Q: What does ωB97M-V//ωB97X-D3(BJ) give for gaseous ScF3 (name: scandium trifluoride)?
A: The Sc 4s share of the extra electron's orbital in the relaxed anion is 44 %, the Sc 3d share of the extra electron's orbital in the relaxed anion is 30 %, the share of the extra electron's orbital in the relaxed anion that lies outside the free atoms' occupied shells is 25 % and the root-mean-square radius of the extra electron's orbital in the relaxed anion is 2.2 Å.